Computed values

Formula, Symmetry, System, Method, Remark, Result, expt.
chalcopyrite CuGaSe2, I-42d, "Nb atom occupying a Cu lattice site (Nb_Cu), site fraction 1/10", r²SCAN+rVV10, -, theoretical largest gap near EF 0.651 eV; theoretical E_gap (HOMO-LUMO) 0.000 eV, "undoped CuGaSe2 (chalcopyrite, I-42d): band gap 1.72 eV"
orthorhombic In3N2P, Imm2, "(100) surface, t_film = 7.4 Å", r²SCAN+D4, -, ionisation energy 5.3 eV, -
tetragonal NpCuPO, P4/nmm, "(100) surface, t_film = 5.6 Å", optPBE-vdW, -, magnetic moment per atom 0.8 μB/atom, -
super-Cmcm InSb, -, "Co atom occupying an In lattice site (Co_In) (site 1 of 2), site fraction 1/12", PET-OMat-S (machine-learned potential), -, energy of substitution 1.0 eV, -
Ruddlesden-Popper Ba2SnO4, I4/mmm, "Cd substituting for Sn, 1 in 5", AM05, -, theoretical largest gap near EF 2.454 eV; theoretical E_gap (HOMO-LUMO) 0.000 eV, -
monoclinic LaPd8Cu4, C2/m, -, DFT (r2SCAN), -, mean density of states in a window of roughly ±0.4 eV centred on EF 0.669 states/eV per atom, -
trigonal K2NbCl6, P-3m1, "(10-10) surface, t_film = 11.9 Å", DFT (r2SCAN), -, mean nearest-neighbour (NN) spacing 2.600 Å; z_max − z_min of the slab's atomic positions 9.912 Å; closest atom–atom distance 2.388 Å, -
alpha-Ge3N4, -, "Be atom occupying a Ge lattice site (Be_Ge) (site 2 of 2), site fraction 1/12", WC, "doubtful: the moment doesn't fit the electron count, so bands are partly filled on this k-mesh", total spin moment per cell 1.5 μ_B; largest local magnetic moment (spin contribution) 0.185 μ_B, -